First-principles data

rev-vdW-DF2 run on free-standing 2H-MoTe2 monolayer containing Zr_Mo beside V_Te finished: charge state with the lowest formation energy at midgap E_F = -1 e
r²SCAN+rVV10 run on Re on Mo's site beside O on S's site in free-standing monolayer 2H-MoS2 finished: charge state with the lowest formation energy at midgap E_F = 1 e
HSE run on H_Se defect in a free-standing 1T-PtSe2 monolayer finished: charge state with the lowest formation energy at midgap E_F = 0.00 e, highest thermodynamically stable charge state = 1 e, lower end of the range of stable charges = -1 e
rev-vdW-DF2 run on Y_S in free-standing monolayer 2H-WS2 finished: charge state with the lowest formation energy at midgap E_F = 0.00 e
HSE run on oxygen-for-selenium substitution paired with a neighbouring selenium vacancy within the same selenium sublayer of free-standing 1L 2H-WSe2 finished: charge state with the lowest formation energy at midgap E_F = 0.00 e, highest thermodynamically stable charge state = 0.00 e, lower end of the range of stable charges = -1 e
r²SCAN+rVV10 run on free-standing 2H-MoSe2 monolayer containing Zr_Mo beside V_Se finished: charge state with the lowest formation energy at midgap E_F = -1 e
rev-vdW-DF2 run on adatom of S on the S face on free-standing monolayer WSSe (Janus 2H) finished: charge state with the lowest formation energy at midgap E_F = 0.00 e
r²SCAN+rVV10 run on Nb_Hf defect in a free-standing 1T-HfSe2 monolayer finished: charge state with the lowest formation energy at midgap E_F = 0.00 e
dielectric-dependent range-separated hybrid r²SCAN run on monolayer penta-PdSe2 (free-standing) containing Ru_Pd finished: charge state with the lowest formation energy at midgap E_F = 0.00 e, highest thermodynamically stable charge state = 1 e, lower end of the range of stable charges = -1 e
rev-vdW-DF2 run on freestanding 1T-SnS2 monolayer with one O adatom finished: charge state with the lowest formation energy at midgap E_F = 0.00 e
r²SCAN+rVV10 run on monolayer penta-PdS2 (free-standing) containing Sn_S finished: charge state with the lowest formation energy at midgap E_F = 0.00 e
HSE run on substitutional defect Au_Se in an unsupported InSe sheet one monolayer thick finished: charge state with the lowest formation energy at midgap E_F = 1 e, highest thermodynamically stable charge state = 1 e, lower end of the range of stable charges = -1 e